- tetragonal Ba$_2$AgZn$_4$Ge$_3$ in #115: DFT (r2SCAN) density of states within about 0.4 eV of the Fermi level 0.321 states/eV per atom
- rhombohedral Nb$_2$Co$_3$Zn$_2$ in #166: r2SCAN+rVV10 density of states within about 0.2 eV of the Fermi level 0.456 states/eV per atom, spin polarisation near the Fermi level -1.05 %, largest spin moment on one atom 1.500 μB